Relaxed structures from a DFT study of the ligand transfer Cl* + HI → I* + HCl, which hands I to a top Hf atom (originally bonded to 4 O and 3 Cl) on chlorinated monoclinic HfO2(-111), with 9.2 Cl per nm²

They can include metastable forms and reference structures, such as a clean host or a free molecule. Learned potentials proposed many of the starting structures, and made any amorphous part.

A slab (Cl24HHf36IO60), relaxed in r2SCAN+rVV10 with the first 42 atoms held:
122
Lattice="11.8704 0 0 -4.9449 11.0328 0 0 0 27.5" pbc="T T F"
Cl 4.511 2.11 6
Cl -1.092 5.788 6.001
Cl 5.171 9.465 6
Cl -0.351 2.509 6.469
Cl 5.913 6.187 6.468
Cl 0.31 9.863 6.469
Cl 7.944 3.608 6.684
Cl 2.34 7.286 6.684
Cl -3.265 10.963 6.684
Cl 7.888 0.628 6.99
Cl 2.283 4.305 6.99
Cl -3.322 7.982 6.99
O 10.39 0.469 8.192
Hf 9.594 2.335 8.177
O 4.785 4.146 8.191
Hf 3.989 6.012 8.177
O -0.821 7.824 8.192
Hf -1.616 9.69 8.177
Hf 3.752 2.41 8.281
Hf -1.853 6.087 8.281
Hf 4.413 9.765 8.281
O 4.139 0.48 8.472
O -1.466 4.158 8.473
O 4.799 7.835 8.473
Hf 6.124 0.074 8.667
Hf 0.519 3.752 8.666
Hf 6.784 7.429 8.666
O 1.78 2.051 8.759
O 8.045 5.729 8.76
O 2.44 9.406 8.759
Hf 0.452 0.42 8.874
Hf 6.717 4.098 8.874
Hf 1.112 7.775 8.874
O 5.896 2.092 9.122
O 0.29 5.77 9.121
O 6.556 9.447 9.121
O -0.585 2.196 9.509
O 5.681 5.873 9.509
O 0.076 9.551 9.509
O 8.383 2.891 9.671
O 2.777 6.569 9.671
O -2.828 10.246 9.671
O 3.76 2.921 10.389
O -1.846 6.6 10.387
O 4.42 10.276 10.389
O 6.624 0.19 10.748
O 1.019 3.867 10.747
O 7.284 7.546 10.747
O 0.23 0.289 10.985
O 6.494 3.965 10.985
O 0.89 7.645 10.985
Hf 5.44 2.031 11.283
Hf -0.168 5.71 11.283
Hf 6.098 9.388 11.284
O 4.852 7.764 11.45
O 4.192 0.41 11.452
O -1.413 4.087 11.45
Hf -0.273 2.315 11.622
Hf 5.992 5.993 11.622
Hf 0.388 9.67 11.624
Hf 8.528 3.476 11.667
Hf 2.923 7.155 11.667
Hf -2.682 10.832 11.668
O 9.672 1.691 11.828
O 4.067 5.368 11.83
O -1.538 9.047 11.828
Hf 8.43 0.061 11.983
Hf 2.822 3.739 11.98
Hf -2.781 7.418 11.981
O 1.755 1.82 12.296
O 8.02 5.498 12.293
O 2.415 9.174 12.297
O 7.239 1.907 12.517
O 1.633 5.586 12.514
O -3.971 9.265 12.518
O 4.497 2.841 12.886
O -1.11 6.52 12.882
O 5.158 10.2 12.884
O -0.121 2.905 13.642
O 6.14 6.582 13.641
O 0.538 10.262 13.643
O 8.845 3.585 13.75
O 3.242 7.26 13.749
O -2.366 10.944 13.752
O 7.976 0 14.147
O 2.373 3.679 14.145
O -3.236 7.356 14.145
Hf 1.547 1.678 14.413
Hf 7.815 5.355 14.409
Hf 2.208 9.031 14.415
O 0.208 0.058 14.51
O 6.473 3.734 14.503
O 0.865 7.414 14.501
Hf 7.734 2.021 14.572
Hf 2.126 5.702 14.569
Hf -3.48 9.378 14.574
O 9.718 1.622 14.805
O 4.111 5.298 14.821
O -1.495 8.979 14.805
Hf 4.502 3.368 14.983
Hf -1.106 7.048 14.991
Hf 5.161 10.724 14.995
O 3.46 1.632 15.125
Hf -1.353 3.443 15.136
O -2.14 5.306 15.111
Hf 4.915 7.12 15.139
O 4.127 8.982 15.109
Hf -0.694 10.799 15.137
Cl 5.984 1.471 16.266
Cl 0.38 5.142 16.263
Cl 6.645 8.822 16.272
Cl 0.313 2.166 16.607
Cl 6.591 5.845 16.597
Cl 0.97 9.525 16.605
Cl 8.592 3.258 16.809
Cl 2.964 6.947 16.793
Cl -2.619 10.611 16.812
Cl 3.79 3.665 17.304
Cl -1.816 7.344 17.284
Cl 4.433 11.018 17.284
H 4.556 5.391 19.129
I 5.01 6.638 20.059

A slab (Cl23Hf36IO60), relaxed in r2SCAN+rVV10 with the first 42 atoms held:
120
Lattice="11.8704 0 0 -4.9449 11.0328 0 0 0 27.5" pbc="T T F"
Cl 4.511 2.11 6
Cl -1.092 5.788 6.001
Cl 5.171 9.465 6
Cl -0.351 2.509 6.469
Cl 5.913 6.187 6.468
Cl 0.31 9.863 6.469
Cl 7.944 3.608 6.684
Cl 2.34 7.286 6.684
Cl -3.265 10.963 6.684
Cl 7.888 0.628 6.99
Cl 2.283 4.305 6.99
Cl -3.322 7.982 6.99
O 10.39 0.469 8.192
Hf 9.594 2.335 8.177
O 4.785 4.146 8.191
Hf 3.989 6.012 8.177
O -0.821 7.824 8.192
Hf -1.616 9.69 8.177
Hf 3.752 2.41 8.281
Hf -1.853 6.087 8.281
Hf 4.413 9.765 8.281
O 4.139 0.48 8.472
O -1.466 4.158 8.473
O 4.799 7.835 8.473
Hf 6.124 0.074 8.667
Hf 0.519 3.752 8.666
Hf 6.784 7.429 8.666
O 1.78 2.051 8.759
O 8.045 5.729 8.76
O 2.44 9.406 8.759
Hf 0.452 0.42 8.874
Hf 6.717 4.098 8.874
Hf 1.112 7.775 8.874
O 5.896 2.092 9.122
O 0.29 5.77 9.121
O 6.556 9.447 9.121
O -0.585 2.196 9.509
O 5.681 5.873 9.509
O 0.076 9.551 9.509
O 8.383 2.891 9.671
O 2.777 6.569 9.671
O -2.828 10.246 9.671
O 3.761 2.922 10.387
O -1.845 6.599 10.388
O 4.418 10.273 10.387
O 6.625 0.187 10.749
O 1.019 3.87 10.747
O 7.281 7.546 10.748
O 0.229 0.289 10.985
O 6.493 3.967 10.985
O 0.892 7.643 10.986
Hf 5.439 2.032 11.285
Hf -0.17 5.711 11.282
Hf 6.098 9.388 11.282
O 4.191 0.41 11.45
O -1.413 4.088 11.45
O 4.852 7.763 11.462
Hf -0.273 2.316 11.621
Hf 5.995 5.992 11.627
Hf 0.388 9.669 11.62
Hf 8.527 3.479 11.665
Hf 2.925 7.152 11.672
Hf -2.683 10.832 11.665
O 9.672 1.693 11.823
O 4.065 5.369 11.843
O -1.538 9.047 11.824
Hf 8.432 0.063 11.981
Hf 2.826 3.735 11.98
Hf -2.781 7.417 11.982
O 1.755 1.821 12.293
O 8.023 5.5 12.286
O 2.418 9.166 12.302
O 7.239 1.91 12.513
O 1.629 5.587 12.52
O -3.974 9.261 12.514
O 4.5 2.846 12.883
O -1.104 6.526 12.885
O 5.16 10.206 12.878
O -0.119 2.908 13.641
O 0.536 10.255 13.635
O 8.842 3.588 13.748
O 6.134 6.55 13.654
O -2.373 10.939 13.745
O 3.234 7.248 13.774
O 7.971 0 14.141
O 2.378 3.681 14.143
O -3.24 7.355 14.144
Hf 1.543 1.676 14.409
Hf 7.81 5.353 14.41
Hf 2.204 9.037 14.414
O 0.206 0.059 14.501
O 6.467 3.735 14.51
O 0.869 7.413 14.536
Hf 7.73 2.022 14.567
Hf 2.11 5.696 14.563
Hf -3.484 9.377 14.569
O 9.716 1.622 14.791
O -1.501 8.977 14.801
O 4.076 5.311 14.916
Hf 4.496 3.373 15.003
Hf -1.112 7.048 14.998
Hf 5.16 10.726 14.988
O 3.462 1.631 15.095
Hf -1.358 3.442 15.134
O -2.141 5.306 15.118
O 4.13 8.984 15.084
Hf -0.7 10.802 15.123
Hf 4.917 7.125 15.164
Cl 5.991 1.457 16.248
Cl 0.382 5.129 16.262
Cl 6.645 8.833 16.271
Cl 0.305 2.158 16.604
Cl 6.649 5.849 16.599
Cl 0.936 9.543 16.598
Cl 8.6 3.24 16.812
Cl -2.621 10.62 16.802
Cl 3.832 3.558 17.322
Cl -1.8 7.346 17.296
Cl 4.42 11.015 17.275
I 3.103 7.023 17.394

A slab (Cl24HHf36IO60), relaxed in r2SCAN+rVV10 with the first 42 atoms held:
122
Lattice="11.8704 0 0 -4.9449 11.0328 0 0 0 27.5" pbc="T T F"
Cl 4.511 2.11 6
Cl -1.092 5.788 6.001
Cl 5.171 9.465 6
Cl -0.351 2.509 6.469
Cl 5.913 6.187 6.468
Cl 0.31 9.863 6.469
Cl 7.944 3.608 6.684
Cl 2.34 7.286 6.684
Cl -3.265 10.963 6.684
Cl 7.888 0.628 6.99
Cl 2.283 4.305 6.99
Cl -3.322 7.982 6.99
O 10.39 0.469 8.192
Hf 9.594 2.335 8.177
O 4.785 4.146 8.191
Hf 3.989 6.012 8.177
O -0.821 7.824 8.192
Hf -1.616 9.69 8.177
Hf 3.752 2.41 8.281
Hf -1.853 6.087 8.281
Hf 4.413 9.765 8.281
O 4.139 0.48 8.472
O -1.466 4.158 8.473
O 4.799 7.835 8.473
Hf 6.124 0.074 8.667
Hf 0.519 3.752 8.666
Hf 6.784 7.429 8.666
O 1.78 2.051 8.759
O 8.045 5.729 8.76
O 2.44 9.406 8.759
Hf 0.452 0.42 8.874
Hf 6.717 4.098 8.874
Hf 1.112 7.775 8.874
O 5.896 2.092 9.122
O 0.29 5.77 9.121
O 6.556 9.447 9.121
O -0.585 2.196 9.509
O 5.681 5.873 9.509
O 0.076 9.551 9.509
O 8.383 2.891 9.671
O 2.777 6.569 9.671
O -2.828 10.246 9.671
O 3.761 2.921 10.389
O -1.846 6.599 10.388
O 4.42 10.276 10.389
O 6.624 0.19 10.748
O 1.019 3.867 10.747
O 7.284 7.546 10.747
O 0.23 0.289 10.985
O 6.494 3.966 10.986
O 0.889 7.645 10.986
Hf 5.44 2.031 11.283
Hf -0.168 5.711 11.283
Hf 6.098 9.388 11.284
O -1.414 4.087 11.45
O 4.852 7.764 11.449
O 4.192 0.41 11.451
Hf -0.273 2.315 11.622
Hf 5.993 5.993 11.621
Hf 0.388 9.671 11.623
Hf 8.528 3.476 11.667
Hf 2.923 7.155 11.666
Hf -2.683 10.832 11.667
O 9.672 1.691 11.828
O 4.067 5.368 11.829
O -1.538 9.048 11.828
Hf 8.431 0.061 11.983
Hf 2.822 3.74 11.979
Hf -2.781 7.418 11.981
O 1.755 1.82 12.296
O 8.02 5.497 12.293
O 2.415 9.175 12.297
O 7.239 1.907 12.517
O 1.633 5.586 12.514
O -3.971 9.265 12.518
O 4.497 2.842 12.886
O -1.11 6.52 12.882
O 5.159 10.2 12.884
O -0.122 2.906 13.643
O 6.141 6.581 13.64
O 0.538 10.262 13.643
O 3.241 7.26 13.748
O 8.845 3.585 13.75
O -2.366 10.944 13.752
O 7.976 0 14.148
O 2.373 3.68 14.144
O -3.236 7.356 14.145
Hf 1.546 1.678 14.412
Hf 7.815 5.355 14.409
Hf 2.208 9.031 14.414
O 0.208 0.059 14.511
O 6.473 3.734 14.501
O 0.866 7.414 14.501
Hf 7.734 2.021 14.573
Hf 2.126 5.702 14.568
Hf -3.48 9.378 14.574
O 9.718 1.623 14.807
O 4.111 5.299 14.82
O -1.494 8.979 14.804
Hf 4.502 3.368 14.98
Hf -1.105 7.048 14.991
Hf 5.161 10.724 14.997
O 3.46 1.632 15.124
Hf -1.354 3.444 15.138
O -2.141 5.307 15.114
Hf 4.915 7.121 15.137
O 4.128 8.983 15.107
Hf -0.694 10.799 15.138
Cl 5.983 1.473 16.266
Cl 0.382 5.143 16.263
Cl 6.645 8.82 16.271
Cl 0.313 2.166 16.607
Cl 6.591 5.846 16.596
Cl 0.972 9.527 16.605
Cl 8.59 3.259 16.812
Cl 2.967 6.95 16.792
Cl -2.62 10.61 16.812
Cl 3.78 3.662 17.301
Cl -1.808 7.343 17.285
Cl 4.438 11.017 17.288
H 4.515 5.393 19.053
I 5.022 6.562 20.059

A slab (Cl23Hf36IO60), relaxed in r2SCAN+rVV10 with the first 42 atoms held:
120
Lattice="11.8704 0 0 -4.9449 11.0328 0 0 0 27.5" pbc="T T F"
Cl 4.511 2.11 6
Cl -1.092 5.788 6.001
Cl 5.171 9.465 6
Cl -0.351 2.509 6.469
Cl 5.913 6.187 6.468
Cl 0.31 9.863 6.469
Cl 7.944 3.608 6.684
Cl 2.34 7.286 6.684
Cl -3.265 10.963 6.684
Cl 7.888 0.628 6.99
Cl 2.283 4.305 6.99
Cl -3.322 7.982 6.99
O 10.39 0.469 8.192
Hf 9.594 2.335 8.177
O 4.785 4.146 8.191
Hf 3.989 6.012 8.177
O -0.821 7.824 8.192
Hf -1.616 9.69 8.177
Hf 3.752 2.41 8.281
Hf -1.853 6.087 8.281
Hf 4.413 9.765 8.281
O 4.139 0.48 8.472
O -1.466 4.158 8.473
O 4.799 7.835 8.473
Hf 6.124 0.074 8.667
Hf 0.519 3.752 8.666
Hf 6.784 7.429 8.666
O 1.78 2.051 8.759
O 8.045 5.729 8.76
O 2.44 9.406 8.759
Hf 0.452 0.42 8.874
Hf 6.717 4.098 8.874
Hf 1.112 7.775 8.874
O 5.896 2.092 9.122
O 0.29 5.77 9.121
O 6.556 9.447 9.121
O -0.585 2.196 9.509
O 5.681 5.873 9.509
O 0.076 9.551 9.509
O 8.383 2.891 9.671
O 2.777 6.569 9.671
O -2.828 10.246 9.671
O 3.757 2.938 10.383
O -1.844 6.598 10.375
O 4.43 10.269 10.37
O 6.623 0.193 10.733
O 1.008 3.864 10.748
O 7.288 7.543 10.748
O 0.227 0.29 10.983
O 6.495 3.975 10.996
O 0.886 7.648 10.982
Hf 6.14 9.361 11.226
Hf 5.43 2.055 11.285
Hf -0.162 5.706 11.271
O 4.198 0.414 11.432
O -1.419 4.074 11.458
O 4.867 7.771 11.452
Hf -0.28 2.313 11.634
Hf 0.379 9.664 11.625
Hf 8.52 3.475 11.674
Hf 5.979 6.017 11.719
Hf 2.929 7.174 11.682
Hf -2.675 10.854 11.657
O -1.538 9.051 11.836
Hf 8.38 0.06 11.915
O 9.666 1.663 11.855
O 4.066 5.383 11.871
Hf 2.823 3.753 11.973
Hf -2.772 7.407 11.968
O 1.754 1.842 12.289
O 8.028 5.487 12.302
O 2.416 9.182 12.276
O 7.222 1.905 12.509
O 1.639 5.606 12.476
O -3.961 9.274 12.481
O 5.149 10.15 12.828
O 4.5 2.861 12.883
O -1.118 6.5 12.858
O 0.562 10.283 13.636
O -0.17 2.848 13.674
O -2.318 10.976 13.729
O 8.863 3.497 13.773
O 6.108 6.55 13.752
O 3.262 7.325 13.787
O 2.392 3.713 14.13
O -3.208 7.376 14.125
O 3.072 11.018 14.065
O 0.236 0.096 14.368
Hf 1.565 1.702 14.41
Hf 7.769 5.37 14.416
O 0.827 7.44 14.424
Hf 2.202 9.022 14.422
O 6.478 3.724 14.54
Hf 2.137 5.746 14.53
Hf -3.424 9.395 14.511
Hf 7.726 1.995 14.562
Hf 5.201 10.648 14.725
O -1.459 8.989 14.8
Hf 4.497 3.418 15.018
O 4.107 5.361 14.975
Hf -1.121 7.033 14.963
O 9.67 1.492 15.09
O 3.478 1.664 15.137
O -2.167 5.283 15.095
Hf -0.675 10.824 15.131
Hf -1.392 3.407 15.184
O 4.079 9.065 15.338
Hf 4.856 7.15 15.601
Cl 0.343 5.048 16.155
Cl 6.683 9.016 16.169
Cl 6.019 1.453 16.269
Cl 0.326 2.1 16.623
Cl 6.854 5.929 16.631
Cl 0.971 9.551 16.603
Cl 2.588 6.907 16.71
Cl -2.589 10.621 16.788
Cl 8.608 3.233 16.897
Cl -1.693 7.334 17.284
Cl 3.944 3.665 17.356
I 4.936 7.847 18.579
